DFT results

| formula | system | functional | remark | reaction energy with each species adsorbed separately [eV] |
|---|---|---|---|---|
| surface reaction CH₃OH_ads → CH₃_ads + OH_ads over Ir(100) | - | rev-vdW-DF2 | not checked against measurements | -0.68 |
| N(CH₃)₂* dissociation to CH₃NCH₂* + H* on the CoSi₂(110) surface exposing both Co and Si | - | optB88-vdW//rev-vdW-DF2 | not checked against measurements | 0.23 |
| reaction Hacac* → acac* + H* on Al-terminated Ni2Al3(10-11) | Hacac: acetylacetone (enol), acac: acetylacetonate | RPBE//rev-vdW-DF2 | not checked against measurements | -0.62 |
| Al(CH₃)₂* + CuCl* → Al(CH₃)₂Cl* + Cu* on Al/Cu-terminated θ-CuAl₂(101) | - | rev-vdW-DF2 | this method puts whole depositions too far uphill | -0.27 |